MACE-MPA-0+D3(BJ) (machine-learned potential) predicts that InGa2AlO6 in Cm has a volume of 11 Å³/atom.